compound, symmetry, case, functional, remark, result
PbRu2ZrO6, R3, "neutral Pb vacancy, 40-atom cell", r²SCAN, -, average outward relaxation of the first-neighbor shell around the defect -0.071 Å; largest host-atom relaxation distance 0.113 Å
Ta4MnSi, P4/mcc, "(101) surface, 7.8 Å film", r²SCAN, -, E_surf 2.7 J/m2
Y2AgZn4Al3, C222, "Mg at the Zn position (site 2 of 3), 1 in 12", r2SCAN+rVV10, -, substitution energy E_sub 0.7 eV
Mg2YSnN, P4/mmm, "neutral Mg on the Y site, 30-atom cell, from the pure elements", GGA-PBEsol, -, defect formation enthalpy ΔH_f 1.9 eV
Ta6Nb, R-3, "neutral Nb vacancy, 35-atom cell", HSE, -, mean density of states in a window of roughly ±0.4 eV centred on E_F 1.044 states/eV per atom
AgCu2, Fd-3m, "Au at the Ag position, 1 in 8", r2SCAN+SOC, -, substitution energy E_sub -0.2 eV
Nb2VMo, F-43m, "neutral Mo on the Nb site (next to 4 Mo and 4 Nb), 32-atom cell", AM05, -, mean density of states in a window of roughly ±0.4 eV centred on E_F 1.203 states/eV per atom
Mn2Co3Ge, Cmmm, -, SevenNet-l3i5 (machine-learned potential), -, volume per atom 12 Å³/atom
SrLaAuSTe2, Cmcm, -, HSE, -, cell parameter a 4.404 Å; unit-cell edge length b 14.62 Å; c lattice constant 10.89 Å; D_calc 6.732 g/cc; average nearest-neighbor distance ⟨d_NN⟩ 2.802 Å; shortest interatomic contact 2.636 Å
V3Ir, Fm-3m, -, GGA-PBEsol, -, mean density of states in a window of roughly ±0.2 eV centred on E_F 0.739 states/eV per atom; mean Fermi velocity ⟨v_F⟩ 2.653 10⁵ m/s
ordered Ge0.25Si0.75, P-4m2, "P at the Si position (site 3 of 4), 1 in 24", HSE, -, theoretical maximum gap around the Fermi energy 0.693 eV; theoretical gap between the highest occupied and lowest unoccupied levels 0.000 eV
SrI2, Pbca, "(010) surface, 7.6 Å film", PBEsol+D3(BJ), doubtful: it includes the strain energy of another functional's geometry, E_surf 0.2 J/m2
ordered Hf0.25Zr0.75S2, R-3m, -, vdW-DF3-opt1, doubtful: it includes the strain energy of another functional's geometry, heat of formation -1.7 eV/atom
CaRuSn, -, "(100) film, about 9 Å thick (on the ordered crystal's own axes), with Sr for the outermost Ca", rev-vdW-DF2, -, work function φ 3.5 eV
(100) CeAgAs2 surface, P4/nmm, 6.1 Å film, DFT-LDA, doubtful: it includes the strain energy of another functional's geometry, E_surf 1.5 J/m2
(100) Li2BaGeO4 surface, I-42m, 5.4 Å film, r²SCAN, -, conduction band minimum below the vacuum level 2.3 eV
Sn2Se3, P-3m1, -, rev-vdW-DF2, doubtful: it includes the strain energy of another functional's geometry, heat of formation -0.4 eV/atom
HfRh2Ga, I4/mmm, "neutral Hf vacancy, 32-atom cell", r²SCAN, -, average outward relaxation of the first-neighbor shell around the defect -0.052 Å; largest host-atom relaxation distance 0.121 Å
(010) Cs2BaSn2S4 surface, C2/m, 8.3 Å film, HISS, doubtful: it includes the strain energy of another functional's geometry, E_surf 0.1 J/m2
Li4Sr3Si2N6, C2/m, "neutral Li interstitial, 45-atom cell, from the pure elements", r²SCAN, -, defect formation enthalpy ΔH_f 2.3 eV
Ni10PbSiAs2, I4/mmm, -, vdW-DF, -, mean density of states in a window of roughly ±0.4 eV centred on E_F 0.568 states/eV per atom
Ca2NiCu, R3m, "(11-20) surface, 4.0 Å film", r²SCAN, -, work function φ 3.2 eV
Ga5Al2As2Sb5, P1, "Bi at the Sb position (site 1 of 5), 1 in 10", HISS, -, theoretical maximum gap around the Fermi energy 0.947 eV; theoretical gap between the highest occupied and lowest unoccupied levels 0.947 eV
NbCuIn2, P4/mmm, "Mo at the Nb position, 1 in 8", HSE, -, substitution energy E_sub 1.2 eV